Computed values

| Formula | Symmetry | System | Functional | Result | measured |
|---|---|---|---|---|---|
| Sr2UNpO6 | P21/c | - | r²SCAN+U | effective valence band density of states (300 K) 1.4e+20 cm⁻³; VB1–VB2 splitting in the spin channel of the VBM 0.02 eV; depth of the opposite-spin valence-band top below the VBM 2.83 eV | - |
| NaTl2GaF6 | Fm-3m | - | HSE06 hybrid DFT | calculated electronic band gap 5.59 eV | - |
| CaAg₂GeSe₄ | I222 | - | HSE06 hybrid DFT | calculated minimum direct energy gap 0.72 eV; calculated E_gap with SO coupling 0.62 eV; calculated lowest direct bandgap including spin-orbit interaction 0.72 eV | - |
| YCu₂Sb₂ | Cmcm | - | r2SCAN meta-GGA | ε″ (interband, 0.5 eV) 57; ε″ (interband, 0.75 eV) 41; ε″ (interband, 1 eV) 28; ε″ (interband, 1.25 eV) 21; ε″ (interband, 1.5 eV) 14; ε″ (interband, 2 eV) 19 | - |
| Ba₂Sn₃Ge₂ | C2/m | - | r2SCAN meta-GGA | second-order elastic constant C46 -1.1 GPa | - |
| HfZrCTe | P-6m2 | - | r2SCAN meta-GGA | Bader partial charge averaged over Hf sites 1.75 e; Bader partial charge averaged over Zr sites 1.66 e; Bader partial charge averaged over C sites -2.25 e; Bader partial charge averaged over Te sites -1.16 e | - |
| calcium nitride chloride | R3̄m | - | r²SCAN+SOC | electronic band gap at the r2SCAN+SOC level 2.71 eV | - |
| Ba₂Al₆O₁₁ | Pnnm | - | r2SCAN meta-GGA | electron effective mass 0.43 m0 | - |
| LaMg₂Ga₆ | P6/mmm | - | r2SCAN meta-GGA | ε″ (interband, 3 eV) 18; ε″ (interband, 5 eV) 6.5 | - |
| K2PdTeSe | Imm2 | - | r²SCAN+rVV10 | atomic volume 29.2 Å³ per atom | - |
| MnSnS₂ | R3̄m | - | r2SCAN meta-GGA | Bader volume averaged over Mn sites 9.5 Å³; Bader volume averaged over Sn sites 28.9 Å³; Bader volume averaged over S sites 23.4 Å³ | - |
| ZrTaCN | R3m | - | r2SCAN meta-GGA | second-order elastic constant C11 522 GPa; second-order elastic constant C12 165 GPa; second-order elastic constant C13 183 GPa; second-order elastic constant C33 488 GPa; second-order elastic constant C44 199 GPa; second-order elastic constant C14 36.0 GPa | - |
| ordered YIn₀.₇₅Al₀.₂₅ | P4/mmm | - | r2SCAN meta-GGA | Re ε_r at 633 nm wavelength -3.4; ε_2 at 633 nm 27 | - |
| CeOs₄Sb₁₂ | Im3̄ | 121Sb Mössbauer parameters | r2SCAN meta-GGA | Sb isomer shift δ (vs. InSb) 0.08 mm/s; Mössbauer quadrupole coupling of antimony 8.95 mm/s; principal EFG component V_zz at the Sb site -20.4 ×10²¹ V/m²; asymmetry parameter of the electric field gradient at Sb 0.43 | - |
| Ra₂CrNbO₆ | Fm3̄m | - | r²SCAN+U | O quadrupolar coupling constant C_Q (absolute value) 3.05 MHz; highest zero-field quadrupole resonance frequency of the O nuclei 0.915 MHz | - |
| C₁₄H₁₄BrNO₃ | P1̄ | - | HSE06 hybrid DFT | calculated electronic band gap 3.38 eV | - |
| SrRhAgAs | P4/nmm | - | r2SCAN meta-GGA | CIE 1976 lightness 74; a* coordinate in CIELAB color space -2; CIELAB b* 7; CIELAB chroma C* 7 | - |
| A15 Nb3Pt | Pm-3n | - | r2SCAN meta-GGA | orbital-resolved DOS at E_F for Nb 4d (eV⁻¹ per Nb atom) 1.45; orbital-resolved DOS at E_F for Pt 5d (eV⁻¹ per Pt atom) 0.73 | - |
| FrAlH₂ | Cmcm | - | r2SCAN meta-GGA | number of electrons in occupied 3p states per Al atom 2.3; centre of gravity of the occupied Al 3p states with respect to the top of the valence band -2.46 eV; number of electrons in occupied 1s states per H atom 1.3; centre of gravity of the occupied H 1s states with respect to the top of the valence band -4.31 eV | - |
| NH₄FeBP₂O₈(OH) | P2₁/c | - | r²SCAN+U | E above hull 0.0 meV per atom; mass density 2.60 g/cm^3 | density = 2.628 g/cm³ (monoclinic, calculated from X-ray cell) |
| Pb₂Bi₂Se₅ | P3̄m1 | - | r²SCAN+rVV10 | effective mass of holes in the a–b plane 0.29 m0; c-axis hole effective mass 0.69 m0 | - |
| PuRuB₂ | Pnma | - | r2SCAN meta-GGA | orbital-resolved DOS at E_F for Pu 6d (eV⁻¹ per Pu atom) 0.25; orbital-resolved DOS at E_F for Pu 5f (eV⁻¹ per Pu atom) 1.28; orbital-resolved DOS at E_F for Ru 4d (eV⁻¹ per Ru atom) 0.33; orbital-resolved DOS at E_F for B 2p (eV⁻¹ per B atom) 0.071 | - |
| NiFe(PO4)2 | R3 | - | r²SCAN+U | effective mass of holes in the a–b plane 12 m0 | - |
| Ca₄Mg₃In₂ | P3̄m1 | - | r2SCAN meta-GGA | Bader partial charge averaged over Ca sites 1.27 e; Bader partial charge averaged over Mg sites -0.12 e; Bader partial charge averaged over In sites -2.36 e | - |